First-principles data

1. CdTiO3 (Pmc2_1): vdW-DF-C09 calculated largest gap near EF 2.440 eV, calculated electronic gap between occupied and empty levels 2.440 eV [expt.: CdTiO3 (phase not stated): band gap = 2.8 eV]
2. Ba2CdSe2F2 (P-4m2), neutral Se vacancy, periodic cell with 28 atoms: DD-r2SCANH calculated largest gap near EF 2.045 eV, calculated electronic gap between occupied and empty levels 2.045 eV
3. cinnabar-type HgTe: HSE06 calculated largest gap near EF 1.270 eV, calculated electronic gap between occupied and empty levels 1.270 eV [expt.: HgTe (phase not stated): band gap = 0.0 eV (zero-gap material)]
4. CaBiBS4 (P-1), neutral native Ca interstitial, periodic cell with 28 atoms: HSE06+D3(BJ) calculated largest gap near EF 1.844 eV, calculated electronic gap between occupied and empty levels 1.844 eV
5. SnGe3Se8 (C2): DD-RSH-CAM calculated largest gap near EF 2.976 eV, calculated electronic gap between occupied and empty levels 2.976 eV
6. Cs2SrF4 (I4/mmm): MN12-SX calculated largest gap near EF 7.085 eV, calculated electronic gap between occupied and empty levels 7.085 eV
7. Y2Sc4O9 (Cm), neutral Sc-on-Y antisite (site 2 of 2), periodic cell with 30 atoms: r2SCANh calculated largest gap near EF 5.040 eV, calculated electronic gap between occupied and empty levels 5.040 eV
8. Ba4GeTeI2 (P2/m), neutral Ba vacancy (next to 2 Ge, 3 I and 1 Te), periodic cell with 32 atoms: HISS calculated largest gap near EF 0.625 eV, calculated electronic gap between occupied and empty levels 0.625 eV, cell spin magnetic moment 2 μB, max. atomic spin moment ms 0.478 μB
9. PtNi3O6 (R3), Co substituting for Ni (site 3 of 3), 1 in 12: HISS calculated largest gap near EF 2.477 eV, calculated electronic gap between occupied and empty levels 2.477 eV, cell spin magnetic moment 1 μB, max. atomic spin moment ms 2.644 μB
10. ordered In0.5Ga0.5Se (P-6m2), Sn replacing Ga (next to 1 In and 3 Se), 1 out of 12: HISS (remark: doubtful) calculated largest gap near EF 0.603 eV, cell spin magnetic moment 1 μB
11. GeSe2 (I-42d): HISS calculated largest gap near EF 2.927 eV, calculated electronic gap between occupied and empty levels 2.927 eV [expt.: GeSe2 (amorphous): optical gap = 2.24 eV (298 K, approximate)]
12. SnGe2STe2 (Pm): PBEsol calculated largest gap near EF 0.456 eV, calculated electronic gap between occupied and empty levels 0.456 eV
13. Cd7HgSe7Te (P3m1): HISS calculated largest gap near EF 0.879 eV, calculated electronic gap between occupied and empty levels 0.879 eV
14. Zr2Sn3S5Se5 (P3m1): rev-vdW-DF2 calculated largest gap near EF 0.398 eV, calculated electronic gap between occupied and empty levels 0.398 eV
15. Mg2HfTiN4 (P2/m): mBJ calculated largest gap near EF 1.458 eV, calculated electronic gap between occupied and empty levels 1.458 eV
16. BaHBr2 (P2/m), Eu replacing Ba (10-fold site), 1 out of 8: HSE06 (remark: doubtful) calculated largest gap near EF 4.127 eV
17. MgZn7SSe7 (Cm), neutral Mg interstitial, 32-atom cell: r2SCAN calculated largest gap near EF 1.144 eV, calculated electronic gap between occupied and empty levels 0.604 eV
18. CsBeBr3 (R3m): HSE06 (remark: doubtful: it relaxed to a cell whose proportions differ from the given one's by over 8%) calculated largest gap near EF 5.503 eV, calculated electronic gap between occupied and empty levels 5.503 eV
19. K2Hg2SO3Cl4 (P2_1/m), neutral O vacancy (2-fold site), periodic cell with 24 atoms: DD-r2SCANH calculated largest gap near EF 3.765 eV, calculated electronic gap between occupied and empty levels 3.765 eV
20. Na3FeF6 (P21/c): HSE06 calculated largest gap near EF 5.365 eV, calculated electronic gap between occupied and empty levels 5.365 eV, max. atomic spin moment ms 4.262 μB
21. yavapaiite-type BaZrP2O8, neutral O vacancy (site 1 of 3), periodic cell with 36 atoms: r2SCAN calculated largest gap near EF 3.550 eV, calculated electronic gap between occupied and empty levels 3.550 eV
22. GaNbO4 (C2/m), S replacing O (site 1 of 4), 1 out of 24: optB88-vdW calculated largest gap near EF 2.510 eV, calculated electronic gap between occupied and empty levels 2.510 eV
23. SrCa3Sn4O12 (Pm): TPSS calculated largest gap near EF 2.600 eV, calculated electronic gap between occupied and empty levels 2.600 eV
24. MgPb2SnTe4 (P2/m): HSE06 calculated largest gap near EF 0.424 eV, calculated electronic gap between occupied and empty levels 0.424 eV
25. Pb3CdSSe3 (P1), neutral Se-on-S antisite, periodic cell with 32 atoms: HSE06 calculated largest gap near EF 1.226 eV, calculated electronic gap between occupied and empty levels 1.226 eV
26. In5GaP2As4 (P3m1): HSE12s calculated largest gap near EF 0.479 eV, calculated electronic gap between occupied and empty levels 0.479 eV
27. IrAlF6 (R-3): HSE06 calculated largest gap near EF 4.460 eV, calculated electronic gap between occupied and empty levels 4.460 eV
28. ScSCl (Pmmn): r2SCAN calculated largest gap near EF 2.376 eV, calculated electronic gap between occupied and empty levels 2.376 eV
29. ZnMoO4 (P2/c), Hg substituting for Zn, 1 in 4: TASK calculated largest gap near EF 2.521 eV, calculated electronic gap between occupied and empty levels 2.521 eV [expt.: undoped ZnMoO4 (wolframite, P2/c): band gap = 3.22 eV]
30. Ti6O11Cl (Cm), far pair: HSE06 calculated largest gap near EF 2.462 eV, calculated electronic gap between occupied and empty levels 0.000 eV
31. Bi6MoO12 (R-3): DD-r2SCANH calculated largest gap near EF 3.208 eV, calculated electronic gap between occupied and empty levels 3.208 eV
32. InAl3P2Sb2 (Cmm2), Si replacing Sb, 1 out of 8: LDA calculated largest gap near EF 0.274 eV, calculated electronic gap between occupied and empty levels 0.000 eV